Calculations on CdO$_6$ReSr$_2$ (Fm$\bar{3}$m) with SevenNet-l3i5 (machine-learned potential) yield a bulk elastic modulus of 126 GPa.
Calculations on F$_6$MnPt (R$\bar{3}$) with DFT (PBE) (remark: not the ground state) yield a bulk elastic modulus of 24 GPa.
With MACE-MPA-0 (machine-learned potential), we obtain for Mg$_3$O$_4$Zn (Cmmm) a bulk elastic modulus of 154 GPa.
With PET-OMat-S (machine-learned potential), we obtain for InN a bulk elastic modulus of 119 GPa. Measurements on it find a bulk modulus of 139 GPa (wurtzite, from measured elastic constants).
With SevenNet-l3i5 (machine-learned potential), we obtain for BaSc2Si2O8 (P-3) a bulk elastic modulus of 65 GPa.
Calculations on Ca$_3$Cu$_2$O$_6$Zn (P2/m) with SevenNet-0 (machine-learned potential) yield a bulk elastic modulus of 114 GPa.
Calculations on NbSi$_2$Ta (Immm) with PET-OMat-S (machine-learned potential) yield a bulk elastic modulus of 165 GPa.
Calculations on As$_2$Ga$_2$InN (P3m1) with r2SCAN meta-GGA yield a bulk elastic modulus of 77 GPa.
Calculations on CdHgS$_8$Zn$_6$ (P3m1) with Stillinger-Weber (force field) yield a bulk elastic modulus of 82 GPa.
Calculations on TaTe$_4$ (P4/mcc) with DFT (PBEsol) (remark: doubtful: differences from other cells or methods may come from unequal k-meshes, smearings or other settings) yield a bulk elastic modulus of 39 GPa.
Calculations on TeZn with CHGNet 0.3.0 (machine-learned potential) yield a bulk elastic modulus of 62 GPa. Measurements on it find a bulk modulus of 51 GPa (zincblende).
With PET-OMat-S (machine-learned potential), we obtain for Co$_3$FeHfNi$_3$ (P4mm) a bulk elastic modulus of 173 GPa.
Calculations on Co$_4$GeTi (P$\bar{6}$m2) with MACE-MPA-0 (machine-learned potential) yield a bulk elastic modulus of 199 GPa.
Calculations on R8 Si (R-3) with DFT-LDA yield a bulk elastic modulus of 90 GPa. In experiments on Si (R-3), the bulk modulus is 108 GPa (Si-XII (r8), pressure derivative fixed at 5, compression).
Calculations on LaNaO$_6$Zr$_2$ (P4/mmm) with DFT (PBEsol) yield a bulk elastic modulus of 168 GPa.
Calculations on Mo$_3$N$_4$Nb (C2/m) with PET-OMAD-S (machine-learned potential) yield a bulk elastic modulus of 327 GPa.
Calculations on AlGa$_2$InO$_6$ (R3) with SevenNet-l3i5 (machine-learned potential) yield a bulk elastic modulus of 187 GPa.
Calculations on Mn4Ga3Al (Pmmm) with MACE-MPA-0 (machine-learned potential) yield a bulk elastic modulus of 130 GPa.
With DFT (PBEsol), we obtain for BiCoTi (F$\bar{4}$3m) a bulk elastic modulus of 138 GPa.
Calculations on Ge$_5$Si$_4$Sn (R3m) with PET-OMAD-S (machine-learned potential) yield a bulk elastic modulus of 69 GPa.
Calculations on CsI$_2$K (P$\bar{3}$m1) with MACE-MPA-0 (machine-learned potential) yield a bulk elastic modulus of 10 GPa.
With BLYP, we obtain for WO3 (Pm-3m) a bulk elastic modulus of 225 GPa. Experiment gives WO3 (P21/c) a bulk modulus of 27 GPa.
Calculations on LiAsBr4 (#12) with PBE+D3(BJ) yield a bulk elastic modulus of 17 GPa.
With PET-OMat-S (machine-learned potential), we obtain for N$_6$Ti$_3$VW$_2$ (Amm2) a bulk elastic modulus of 298 GPa.
Calculations on BiPb (Fm$\bar{3}$m) with DFT (PBE) yield a bulk elastic modulus of 39 GPa.
With DFT (PBEsol), we obtain for Na2Zn2CSe (P4mm) a bulk elastic modulus of 28 GPa.
With SevenNet-l3i5 (machine-learned potential), we obtain for Ca3ZnF8 (Cmmm) a bulk elastic modulus of 71 GPa.
Calculations on HfS$_8$Zr$_3$ (I$\bar{4}$2m) with SevenNet-0 (machine-learned potential) yield a bulk elastic modulus of 115 GPa.
With r2SCAN meta-GGA, we obtain for SiSn (R-3m) a bulk elastic modulus of 56 GPa.
With PET-OMAD-S (machine-learned potential), we obtain for Sn2Si4C3Ge3 (P3m1) a bulk elastic modulus of 102 GPa.
With GFN1-xTB (tight binding), we obtain for B4PN3 (P-43m) a bulk elastic modulus of 293 GPa.
Calculations on HInO2 (Pa-3) with DFT (PBEsol) yield a bulk elastic modulus of 168 GPa.